Computed values

We ran r²SCAN+SOC on HfSn₂ intermetallic (P6₂22) (+2.4% (0001) biaxial strain) and found that its DOS near EF (about ±0.2 eV) is 0.416 states/eV per atom and its ⟨σ∥⟩ (tension positive) is 4.767 GPa.

When TaNbN2 (P-6m2) is calculated with WC, the DOS near EF (about ±0.2 eV) is 0.076 states/eV per atom.

We ran PBE on vanadium disilicide (I4/mmm) and found that its DOS near EF (about ±0.2 eV) is 0.404 states/eV per atom.

We ran r2SCAN on the platinum nickel germanide PtNiGe₂ (Pmc2₁) and found that its DOS near EF (about ±0.2 eV) is 0.258 states/eV per atom.